Within rev-vdW-DF2//r2SCAN+rVV10, AsH2(tBu) adsorbed on hydroxylated α-Al2O3(0001), with 15.3 bridging OH per nm² (non-dissociative adsorption, θ = 0.73 nm⁻²) (remark: not checked against measurements) is found to have a ΔE_ads (negative means binding) of -0.45 eV.
Within RPBE-D3//r2SCAN+rVV10, Ta(NMe2)5 adsorbed on hydroxylated monoclinic HfO2(-111), with 2.3 terminal OH, 2.3 bridging OH and 2.3 H2O per nm² (non-dissociative adsorption, θ = 0.76 nm⁻²) (remark: not checked against measurements) is found to have a ΔE_ads (negative means binding) of -0.93 eV.
Within RPA@PBEsol//r2SCAN+rVV10, acetic acid adsorbed on Si(111), with one H on each top Si atom (non-dissociative adsorption, θ = 0.87 nm⁻²) (remark: not checked against measurements; at best metastable, as a reacted form is lower in r2SCAN+rVV10) is found to have a ΔE_ads (negative means binding) of -0.16 eV.
SiF4 adsorbed on Mo(110), with half a layer of O in threefold hollows (2×1) (coverage 0.89 per nm², intact) was studied in rev-vdW-DF2 (remark: not checked against measurements; partly dissociated, with a bond stretched by over 18%; at best metastable, as a reacted form is lower in r2SCAN+rVV10), where its ΔE_ads (negative means binding) equals -0.18 eV.
WF6 adsorbed on bare CoSi2(111), ending in a Si-Co-Si trilayer (coverage 0.91 per nm², intact) was studied in r2SCAN+rVV10 in VASP (remark: not checked against measurements; at best metastable, as a reacted form is lower in r2SCAN+rVV10), where its ΔE_ads (negative means binding) equals -0.30 eV.
aniline adsorbed on α-cristobalite SiO2(101) with 2.4 OSiMe3 and 2.4 OH per nm² (non-dissociative adsorption, θ = 0.61 nm⁻²) was studied in CCSD(T)-corrected RPA+rSE//r2SCAN+rVV10 (remark: not checked against measurements; distant slab atoms move, so it may depend on the cell's size; one of several forms of this termination), where its ΔE_ads (negative means binding) equals -0.81 eV.
BH2N(C(CH3)(NCH3))(CH3) on a (0001)-oriented Ru surface was studied in RPBE//rev-vdW-DF2 (remark: the same calculation in rev-vdW-DF2 missed its lab check), where its binding energy to the surface (negative if bound) equals -1.33 eV and its formation energy with BH3(g), NH3(g), CH4(g) and H2(g) as reference species equals 2.72 eV.
Within r2SCAN+rVV10, CoCp2 adsorbed on Si0.5Ge0.5(100)-(2×1), with one Cl on each dimer atom (non-dissociative adsorption, θ = 0.82 nm⁻²) (remark: not checked against measurements; the gap nearly closes, so it's sensitive to the cell and method; one random arrangement of the alloy) is found to have a ΔE_ads (negative means binding) of -0.99 eV.
Within RPBE//rev-vdW-DF2, Si(CH3)3(N(C(CH3)(NCH(CH3)2))(CH(CH3)2)) adsorbed on Cu(111) (remark: the same calculation in rev-vdW-DF2 missed its lab check) is found to have a binding energy to the surface (negative if bound) of 0.59 eV and a formation energy with CH4(g), NH3(g), SiH4(g) and H2(g) as reference species of 10.25 eV.
EtOH adsorbed on hydroxylated anatase TiO2(001), with 4.7 terminal OH per nm² (non-dissociative adsorption, θ = 0.78 nm⁻²) was studied in rev-vdW-DF2//r2SCAN+rVV10 (remark: not checked against measurements; the real surface's reconstruction is left out), where its ΔE_ads (negative means binding) equals -0.69 eV.
Within rev-vdW-DF2//r2SCAN+rVV10, H2S/β-Si3N4(0001) with 6.0 NH2 and 6.0 NH per nm² (non-dissociative adsorption, θ = 0.67 nm⁻²) (remark: not checked against measurements) is found to have a ΔE_ads (negative means binding) of -0.28 eV.